Computed values

Within r2SCAN+D3(BJ), a neutral copper interstitial (Cu_i) in trigonal Zn3In2Se6 (space group P3m1, no. 156) (simulation box of 33 atoms) (remark: doubtful: the moment doesn't fit the electron count, so bands are partly filled on this k-mesh) is found to have a cell spin magnetic moment of 0.777 Bohr magnetons and a largest single-site spin moment (m_max) of 0.045 Bohr magnetons.
Within r2SCAN meta-GGA, tetragonal TiVGe (space group I4/mmm, no. 139) is found to have an electronic DOS in a window of about ±0.4 eV centered on the Fermi energy of 0.594 states/eV per atom.
Within r2SCAN meta-GGA, an iron substitutional on nickel (Fe_Ni) (next to 8 Ni and 4 Ti) in tetragonal TiNi6Ge (space group P4/mmm, no. 123) (1/24 substitution) is found to have an electronic DOS in a window of about ±0.4 eV centered on the Fermi energy of 0.531 states/eV per atom, a spin polarisation of the electronic states near the Fermi level of -19.21 %, a cell spin magnetic moment of 3.03 Bohr magnetons and a largest single-site spin moment (m_max) of 2.643 Bohr magnetons.
Within r2SCAN+D3(BJ), a bismuth substitutional on tellurium (Bi_Te) in rhombohedral Mg2Cd2S3Te (space group R3m, no. 160) (1/4 substitution) (remark: doubtful: the moment doesn't fit the electron count, so bands are partly filled on this k-mesh) is found to have a cell spin magnetic moment of 0.778 Bohr magnetons and a largest single-site spin moment (m_max) of 0.261 Bohr magnetons.
Within DFT (PBEsol), a tungsten substitutional on scandium (W_Sc) in tetragonal Sc2NbSi2 (space group P4/mbm, no. 127) (1/12 substitution) is found to have an electronic DOS in a window of about ±0.4 eV centered on the Fermi energy of 0.719 states/eV per atom.
Within DFT (PBEsol), a slab model of the (100) surface of YCu2Si2 (thickness ≈ 8 Å, Ag substituted for the outermost Cu) is found to have an electronic DOS in a window of about ±0.2 eV centered on the Fermi energy of 0.471 states/eV per atom.
monoclinic Sr2Ca2Mg2P2BiSb (space group Cm, no. 8) was studied in SevenNet-l3i5 (machine-learned potential), where its polycrystalline shear wave velocity equals 2.218 km/s and its Θ_D (elastic) equals 239.5 K.
arsenopyrite-type RhSb2 was studied in r2SCAN meta-GGA, where its formation energy equals -0.5 eV per atom.
Within HSE06 hybrid DFT, the (101) facet of tetragonal AgCu9 (space group P4/m, no. 83) (12.2 Å thick film) (remark: doubtful) is found to have an electronic DOS in a window of about ±0.2 eV centered on the Fermi energy of 0.224 states/eV per atom.
In substituting for Sn in MgZr6Sn (space group P-6m2) (1 in 6) was studied in r2SCAN meta-GGA, where its electronic DOS in a window of about ±0.4 eV centered on the Fermi energy equals 0.886 states/eV per atom.
Within MS-PBEl, an iridium substitutional on rhodium (Ir_Rh) in rhombohedral Sr3ScRhO6 (space group R-3c, no. 167) (1/4 substitution) is found to have a calculated maximum bandgap in the neighbourhood of the Fermi energy of 2.645 eV and a calculated energy gap between occupied and unoccupied states of 2.645 eV.
Within HSE06 hybrid DFT, the (10-10) facet of trigonal SrScPt2Ga2 (space group P-3m1, no. 164) (11.4 Å thick film) is found to have an electronic DOS in a window of about ±0.2 eV centered on the Fermi energy of 0.507 states/eV per atom.
Within mBEEF, a phosphorus substitutional on selenium (P_Se) in trigonal Hf2SnS5Se (space group P3m1, no. 156) (1/4 substitution) (remark: doubtful: the moment doesn't fit the electron count, so bands are partly filled on this k-mesh) is found to have a cell spin magnetic moment of 0.750 Bohr magnetons and a largest single-site spin moment (m_max) of 0.158 Bohr magnetons.
Within HSE06 hybrid DFT, Li substituting for Zn (site 1 of 3) in CdZnTe2 (space group P1) (1 in 6) is found to have a calculated maximum bandgap in the neighbourhood of the Fermi energy of 1.802 eV and a calculated energy gap between occupied and unoccupied states of 0.000 eV.
A (11-20) film of KRhF6 (about 8 Å thick, with Br for the outermost F) was studied in r2SCAN meta-GGA (remark: doubtful: a missing or small moment may come from starting with too little spin, or none), where its calculated E_gap equals 0.5 eV.
orthorhombic MgCdZnSe3 (space group Imm2, no. 44) was studied in HSE06 hybrid DFT, where its mean atomic volume equals 26 Å^3/atom.
An indium substitutional on mercury (In_Hg) in monoclinic Ag2HgSnSSe3 (space group Cm, no. 8) (1/4 substitution) was studied in r2SCAN meta-GGA, where its unit-cell edge length a equals 8.337 Å, its unit-cell parameter b equals 8.601 Å, its unit-cell edge length c equals 7.390 Å, its ⟨d_NN⟩ (dopant site, 4-fold coordination) equals 2.613 Å and its volumetric strain based on volume per atom equals 0.613 %.
Within DFT (PBEsol), the (10-10) surface of NbCrSi (space group P-62m) (22.8 Å film) is found to have a total magnetic moment per atom of 0.1 Bohr magnetons per atom.
A neutral Ga interstitial in SrPd2ZnGa (space group I-4m2) (25-atom cell, from the pure elements) was studied in MACE-MPA-0 (machine-learned potential), where its energy of formation equals 0.5 eV.
tetragonal La8SiBi5 (space group I-4, no. 82) was studied in DFT-LDA, where its electronic DOS in a window of about ±0.4 eV centered on the Fermi energy equals 0.873 states/eV per atom.
Within r2SCAN meta-GGA, the (10-10) facet of trigonal Ba2SrS3 (space group P-3m1, no. 164) (11.4 Å thick film) is found to have a calculated E_gap of 1.7 eV.
Within PBEsol+DMFT, cubic RhZnSb (space group F-43m, no. 216) is found to have a maximum long-time d-shell magnetic moment in the paramagnetic phase of 0.048 Bohr magnetons, a largest equal-time local magnetic moment of any d shell of 1.072 Bohr magnetons and a QP mass enhancement of 1.056.
Within r2SCAN meta-GGA, monoclinic NbVW2O10 (space group C2, no. 5) is found to have a calculated E_gap of 0.0 eV.
Within r2SCAN meta-GGA, hexagonal HfZr5N6 (space group P-6m2, no. 187) is found to have a unit-cell edge length a of 3.178 Å and a unit-cell edge length c of 16.44 Å.
Within r2SCAN meta-GGA, an indium substitutional on zinc (In_Zn) in rhombohedral MgHg2ZnS4 (space group R3m, no. 160) (1/4 substitution) (remark: doubtful) is found to have a substitutional energy of 1.0 eV.
Within DFT (PBEsol), a neutral iron-site vacancy (V_Fe) in triclinic FePO4 (space group P-1, no. 2) (36-atom cell, μ_i = μ_i(pure element)) (remark: doubtful: the cell isn't fully relaxed) is found to have an energy of formation of 6.5 eV.
Mn substituting for Ti (site 1 of 2) in Ti3Pt2PdZn2Al (space group Amm2) (16.7% Mn) was studied in HSE06 hybrid DFT, where its spin polarisation of the electronic states near the Fermi level equals 16.76 %, its cell spin magnetic moment equals 1.501 Bohr magnetons and its largest single-site spin moment (m_max) equals 4.370 Bohr magnetons.
Within HSE06 hybrid DFT, the (100) facet of tetragonal Cd2SeTe (space group P4/nmm, no. 129) (8.3 Å thick film) is found to have a CBM depth below vacuum of 3.6 eV.
Within MACE-MPA-0 (machine-learned potential), orthorhombic In2Ga3P4As (space group Imm2, no. 44) is found to have a Θ_D (elastic) of 326.6 K.
Within r2SCAN meta-GGA, trigonal YSc3Al2N6 (space group P-3m1, no. 164) is found to have a unit-cell edge length a of 3.144 Å and a unit-cell edge length c of 15.28 Å.
The (101) facet of tetragonal Hf2MnB2 (space group P4/mbm, no. 127) (7.3 Å thick film) was studied in HSE06 hybrid DFT (remark: doubtful: it includes the strain energy of another functional's geometry), where its surface energy per unit area equals 2.7 J/m2.
Within DFT (PBEsol), monoclinic RbNaMgO2 (space group C2/c, no. 15) is found to have a bulk modulus of 54 GPa.